First-principles data

PET-MAD-S 1.6 (machine-learned potential) gives Sb_Bi in trigonal Zr6CuBi2 (space group P31m) (1 in every 6 substituted) a substitution energy E_sub of -0.9 eV. r2SCAN+SOC gives Li_Ag in tetragonal AgAu2InSb2 (space group P-4m2) (1 in every 4 substituted) (remark: doubtful: it includes the strain energy of another functional's geometry) a substitution energy E_sub of -1.6 eV. mBEEF gives Sn substituting for Ga in Ir2ZnGa (space group Fm-3m) (1 in 8) (remark: doubtful: it includes the strain energy of another functional's geometry) a substitution energy E_sub of 0.8 eV. HSE06 hybrid DFT predicts that Ge_Cu in trigonal Cu2Al3 (space group P-3m1) (1 in every 12 substituted) (remark: doubtful) has a substitution energy E_sub of 1.8 eV. BEEF-vdW predicts that Ga_Zn (next to 10 Zn) in triclinic MgNiZn11 (space group P-1) (1 in every 22 substituted) has a substitution energy E_sub of 0.2 eV. HSE06 hybrid DFT predicts that S_C (site 2 of 2) in rhombohedral TiMoC (space group R3m) (1 in every 8 substituted) has a substitution energy E_sub of 0.8 eV. DFT-LDA gives I substituting for Te (next to 4 Pb and 2 Sn) in PbSnSTe (space group P-1) (1 in 8) (remark: doubtful: it includes the strain energy of another functional's geometry) a substitution energy E_sub of -0.4 eV. optB88-vdW gives K_Cs in orthorhombic CsRbAs3 (space group Fmmm) (1 in every 6 substituted) (remark: doubtful: it includes the strain energy of another functional's geometry) a substitution energy E_sub of 0.2 eV.